DFT results

K2SnS3 in P-1
functional: r²SCAN+rVV10
bulk modulus B_0: 20 GPa

Ba3Nb8H2O11 in I4/mmm
functional: DFT-r2SCAN
bulk modulus B_0: 109 GPa

TaRh6Zn5 in Cmmm
functional: DFT-r2SCAN
bulk modulus B_0: 206 GPa

CuInTiS3 in Cmcm
functional: r²SCAN+rVV10
bulk modulus B_0: 46 GPa